Calculated properties

r²SCAN gives W₂AlTlO₈ in P3̄m1 (window: 120 400) a frequency of the strongest IR mode between 120 and 400 cm⁻¹ of 345 cm⁻¹, a maximum IR mode intensity (120–400 cm⁻¹) of 1073 km/mol per formula unit, a ΣI_IR/V (120–400 cm⁻¹) of 5.98 km/mol per Å³, a strongest IR line intensity at 120–400 cm⁻¹ normalized to the sum over the entire spectrum of 13 % and a highest Γ-point phonon frequency without LO–TO splitting of 1046 cm⁻¹.